hydroxylated monoclinic ZrO2(-111), with 4.5 bridging OH per nm², surface Zr atom (bonded to 6 O, and to N of the adsorbate; 1.5 Å below the adsorbate-free surface's top heavy atom) beside intact adsorbed SiH2(NEt2)2, coverage 0.75 per nm²
functional: PBEsol ΔSCF on r²SCAN+rVV10 geometries
remark: its lab check passed, but had no case like this; a bond of the surface opens; less sure for a transition metal in a compound
core-level Zr 3d5/2 binding-energy shift (relative to the substrate's own line): -0.18 eV

AlSb [F-43m], O on Sb's site at the Sb core of the 30° Shockley partial, Burgers vector 1/6⟨112⟩, line along ⟨110⟩, glide plane (111), core structure: glide set, with its core atoms paired along the line, one defect per 17.5 Å of line
functional: r²SCAN
remark: not checked against measurements
transition level above the bulk valence band (+1/-1, in the bulk): 0.53 eV

a Si vacancy with added 4 H near the interface of Si3N4 on Si(001), 1.2 Å into the Si from interface 1
functional: r²SCAN
remark: one site in one model; this method missed its lab check
Si-H bond length (charge state 0): 1.474 Å
harmonic Si-H stretch wavenumber (charge state 0): 2287 cm-1
anharmonic Si-H stretch wavenumber (charge state 0): 2224 cm-1
harmonic Si-D stretch wavenumber (charge state 0): 1645 cm-1
anharmonic Si-D stretch wavenumber (charge state 0): 1613 cm-1

a-GaZnO (Ga:Zn = 1:1), 36 Ga atoms, quenched, defect-free, sample ID 3
functional: r²SCAN with semicore states
remark: such values missed their lab check; a learned potential made the glass
mean size of the quadrupole coupling C_Q of ⁷¹Ga (over all): 18.1 MHz
mean size of the quadrupole coupling C_Q of ⁷¹Ga (over the 28 bonded to 4 O): 17.1 MHz
mean size of the quadrupole coupling C_Q of ⁷¹Ga (over the 8 bonded to 5 O): 21.4 MHz

amorphous Ga-Zn oxide (Ga:Zn = 2:1), O atom (bonded to 2 Ga and 1 Zn; 3.57 Å from the defect) at interstitial H (charge -1; as a hydroxyl; nearest metals Ga at 2.4 Å, Zn at 2.7 Å, Ga at 2.8 Å, Ga at 3.0 Å and Ga at 3.0 Å)
functional: r²SCAN
remark: not checked against measurements; a learned potential made the glass; metals trap two of the electrons; without the cell's charged background, about 0.2 eV higher per unit of positive charge; with the core hole its sign may differ
initial-state O 1s binding-energy shift (relative to its element's mean in the defect-free film): -0.17 eV
initial-state O 1s binding-energy shift (relative to the same atom without the defect): -0.33 eV

interstitial-type H defect near the interface of a monoclinic HfO2(001) layer on non-crystalline SiO2, 0.2 Å deep in the amorphous SiO2 measured from interface #2, number of bonds: 1 to O for charge +2 e, 1 to Hf and 1 to Si for charge -1 e
functional: TASK
remark: one site in one model; a metastable level in HSE06; includes a wider rearrangement of the stack; its rebonding leaves an atom further out short of a bond; the H stays a proton, with its electrons on the stack's own atoms; the same calculation in HSE06 missed its lab check
transition level above valence band of monoclinic HfO2 (+1/0): 3.80 eV
transition level above valence band of monoclinic HfO2 (0/-1): 3.23 eV

amorphous mixed oxide of indium, gallium and zinc in the atomic proportions 1:2:1, Ga atom (bonded to 5 O; 3.56 Å from the defect) at interstitial H (charge +1; as a hydroxyl; nearest metals Ga at 2.3 Å, In at 2.6 Å, Ga at 2.8 Å, Ga at 2.8 Å and Ga at 2.9 Å)
functional: r²SCAN
remark: such values missed their lab check; a learned potential made the glass; the sign means little, as η is near 1
quadrupole coupling C_Q of ⁷¹Ga: 8.1 MHz
field-gradient asymmetry η: 0.94

zinc-blende ZnTe, hydrogen-on-tellurium substitution, q = +1, H relaxed off-site to a vacancy–interstitial-like geometry, no electron–phonon scattering, defect density 1e20 cm⁻³
functional: PBEsol (partly with r²SCAN force constants) + T-matrix and Boltzmann transport
remark: the same calculation in r2SCAN missed its lab check on dopants that give free carriers
mean phonon-defect scattering rate from the mass change alone (0.5 THz): 0.088 ns⁻¹
mean phonon-defect scattering rate from the mass change alone (1 THz): 1.5 ns⁻¹
mean phonon-defect scattering rate from the mass change alone (1.5 THz): 10 ns⁻¹
mean phonon-defect scattering rate from the mass change alone (2 THz): 36 ns⁻¹

α-cristobalite SiO2(101) with 4.9 single silanols per nm², Cl atom (bonded to Al; accepting 2 H bonds from O) of intact adsorbed AlEt2Cl, coverage 0.61 per nm²
functional: r²SCAN on r²SCAN+rVV10 geometries
Bader charge of Cl (ground state): -0.81 e
Bader charge of Cl (with the core hole, counting its charge): 0.00 e
adsorbate's gain of Bader electrons with the core hole (which overstates the charge transfer): 0.10

AlAs [F-43m], shear plane (110), shear direction [1-10], remaining stresses zero
functional: r²SCAN
strain normal to the plane (at 21% shear strain): -2.6 %
strain normal to the plane (at 24.5% shear strain): -3.5 %
strain normal to the plane (at 28% shear strain): -4.5 %
strain normal to the plane (at 31.5% shear strain): -5.5 %
strain normal to the plane (at 35% shear strain): -6.6 %
strain normal to the plane (at 38.5% shear strain): -7.9 %

a-In2O3, In atom (bonded to 6 O at 2.12 to 2.33 Å), quenched, defect-free, sample ID 7
functional: LAK on r²SCAN geometries
remark: such values missed their lab check, which had only other elements; a learned potential made the glass
quadrupole coupling C_Q of ¹¹⁵In: -231 MHz

4H-SiC [P63mc], Sc on Si's site next to a vacancy of Si, on the quasi-cubic site of Si and the quasi-cubic site of Si, net spin 2 μB at charge -1 and 3 μB at charge -2, in a metastable form at charge -2
functional: HSE
remark: the same atoms are lower as another defect; the spin is unsure; a lower electronic state was found; the pair isn't bound at some charges; such values missed their lab check
relaxation energy (charge -1, from the geometry of charge -2): 0.57 eV
relaxation energy (charge -2, from the geometry of charge -1): 1.81 eV

A-type La2O3, pair made of a silicon-on-lanthanum substitution and a nitrogen-on-oxygen substitution, charge +3, spin 1/2, on the O site with 4 La at a mean 2.39 Å, about C1 symmetry, nucleus: La with 7 O at 2.33 to 2.80 Å and 1 N at 3.01 Å, 3.01 Å from the atom with the most spin
functional: r²SCAN on HSE06 geometries
remark: the isotropic part lacks core polarization
isotropic ¹³⁹La hyperfine coupling a: -15.4 MHz
axial ¹³⁹La hyperfine coupling b (A∥ = a + 2b): -2.41 MHz

AlH(CH3)2 on Al-terminated Al3Ti(110) with 6.4 I atoms per nm² preadsorbed, supercell area of 1.4 nm²
functional: rev-vdW-DF2
remark: this method missed its lab check on clean surfaces; the surface itself rearranges; the layer rearranges into a lower form than its reference; an adsorbed state may be short-lived; the layer has a lower arrangement that the search missed
adsorption energy (negative if bound): -0.97 eV

ZrC [Fm-3m], vacancy-mediated titanium diffusion, occupying the Zr lattice site, associated with a missing Zr atom
functional: PBEsol on r²SCAN geometries
remark: not checked against measurements; a lower path may be missing; activation energies built on it missed their lab check
migration barrier (in all three dimensions): 5.24 eV
top of the highest hop in which the guest moves (above the lowest guest-vacancy pair): 4.73 eV

adsorbate-free wurtzite-type ZnO(10-10), O atom (bonded to H and C, and to Zn of the surface; donating an H bond to O) of intact adsorbed EtOH, adsorbed at a surface density of 0.75 × 10¹⁴ per cm²
functional: r²SCAN on r²SCAN+rVV10 geometries
Bader charge of O (ground state): -1.25 e
Bader charge of O (with the core hole, counting its charge): -0.75 e
adsorbate's gain of Bader electrons with the core hole (which overstates the charge transfer): 0.23